Computed values

Na₂Hg₃PbBi₄ (#123)
functional: r2SCAN+rVV10, from the optical spectrum
Drude plasma frequency: 5.89 eV